At the r2SCAN meta-GGA level, Li6MoO6 (R-3) shows an electron band mass of 1.90 mₑ.